{"formula": "Na2(NH3)H2", "sg": "Cm", "xc": "r2SCAN+rVV10", "calculated band gap of a free layer [eV]": 2.41}
{"formula": "SbAsTe", "sg": "Pc", "xc": "r2SCAN+D4", "calculated band gap of a free layer [eV]": 1.38}
{"formula": "thallium monotelluride (TlTe)", "sg": "R3m", "xc": "vdW-DF-cx", "calculated band gap of a free layer [eV]": 0.74}
{"formula": "WMo2Se6", "sg": "P-62m", "xc": "r2SCAN+D4", "calculated band gap of a free layer [eV]": 1.51}
{"formula": "NbOBrF2", "sg": "Cm", "xc": "r2SCAN+rVV10", "calculated band gap of a free layer [eV]": 2.15}
{"formula": "Si2O3ClF", "sg": "P3", "xc": "r2SCAN+rVV10", "calculated band gap of a free layer [eV]": 7.01}
{"formula": "NbSe2Br2", "sg": "C2/m", "xc": "vdW-DF-cx", "calculated band gap of a free layer [eV]": 1.04}
{"formula": "orthorhombic germanium(II) sulfide", "xc": "rev-vdW-DF2", "calculated band gap of a free layer [eV]": 1.67}
{"formula": "Pb2TeBr2", "sg": "R-3m", "xc": "rev-vdW-DF2", "calculated band gap of a free layer [eV]": 1.85}
{"formula": "ZnGeI4", "sg": "Pm", "xc": "r2SCAN+D4", "calculated band gap of a free layer [eV]": 2.75}
{"formula": "Re3Te2S2Cl", "sg": "P-1", "xc": "r2SCAN+rVV10", "calculated band gap of a free layer [eV]": 1.20}
{"formula": "LiOH·H2O", "sg": "Pmn21", "xc": "optB86b-vdW", "calculated band gap of a free layer [eV]": 5.06}
{"formula": "TlLaBr6", "sg": "R3", "xc": "r2SCAN+rVV10", "calculated band gap of a free layer [eV]": 2.25}
{"formula": "PbBiSe2I", "sg": "R3m", "xc": "rev-vdW-DF2", "calculated band gap of a free layer [eV]": 1.29}
{"formula": "tin hexaselenohypodiphosphate (Sn2P2Se6)", "sg": "R-3", "xc": "optB86b-vdW", "calculated band gap of a free layer [eV]": 1.12}
{"formula": "Na(HF)2F·H2O", "sg": "C2221", "case": "orbitals: F H Na O", "xc": "r2SCAN+rVV10", "calculated band gap of a free layer [eV]": 7.16}